formula & space group & system & functional & remark & result \\
\hline
BeCN$_{2}$ & I$\bar{4}$2d & pressure: 12 GPa & DFT-r2SCAN & - & theoretical minimum direct band gap 4.781 eV \\
NiSnSb & F$\bar{4}$3m & - & DFT-PBEsol & - & formation energy from the elements -0.15 eV atom⁻¹ \\
Sr$_{6}$Te$_{5}$Se & C2/m & - & DFT-r2SCAN & doubtful & m$_{e}$* 0.37 m_e \\
Pb$_{3}$CdTe$_{3}$S & Pmmm & - & r2SCAN+rVV10+SOC & - & cell volume per atom 30.5 Å3/atom \\
Cu$_{2}$NiSiO$_{4}$ & P2/m & uniaxial [001] strain of -0.8% & LAK & - & net spin moment 0.25 μ_B/atom \\
Sr4SSe3 & P4/mmm & - & SevenNet-l3i5 (machine-learned potential) & - & cell volume per atom 30.4 Å3/atom \\
K$_{2}$CdGeTe$_{4}$ & I$\bar{4}$ & - & DFT-r2SCAN & - & hole effective mass m$_{h}$* harmonically averaged over directions 0.572 m_e \\
Zn$_{5}$S$_{3}$Te$_{2}$ & C2 & uniaxial [010] strain of -3% & DFT-r2SCAN & - & theoretical minimum direct band gap 2.101 eV \\